Computed values

UCe2Se4 in I-42d, tetragonal was studied in r2SCAN+rVV10, where its calculated E_g equals 0.00 eV.